TaCo$_{2}$Al$_{5}$ [I4/mmm, No. 139] | the RPA on formation and cohesion (on r2SCAN's orbitals) | RPA cohesive energy 4.50 eV per atom